Simulation summary

free-standing (111) slab of nonpolar orthorhombic (Pbcn) HfO2 with 5 cation layers, Miller indices referred to a 4.9 × 5.7 × 5.2 Å cell, under +1.5% biaxial strain, clean surfaces
functional: r2SCAN+rVV10
remark: not checked against measurements
mean metal–ligand bond distance ⟨d⟩ in metal layer 1 numbered from the surface and averaged over the two faces: 2.049 Å
mean metal–ligand bond distance ⟨d⟩ in metal layer 2 numbered from the surface and averaged over the two faces: 2.089 Å
mean metal–ligand bond distance ⟨d⟩ in metal layer 3 numbered from the surface and averaged over the two faces: 2.088 Å

unsupported 6-cation-layer Hf0.5Zr0.5O2 (010) slab cleaved from the monoclinic P21/c phase, alternating Hf/Zr layers, coverage of 1 HF per 27 Å² surface cell on each side
functional: r2SCAN+rVV10
remark: not checked against measurements
mean metal–ligand bond distance ⟨d⟩ in metal layer 1 numbered from the surface and averaged over the two faces: 2.109 Å
mean metal–ligand bond distance ⟨d⟩ in metal layer 2 numbered from the surface and averaged over the two faces: 2.132 Å
mean metal–ligand bond distance ⟨d⟩ in metal layer 3 numbered from the surface and averaged over the two faces: 2.135 Å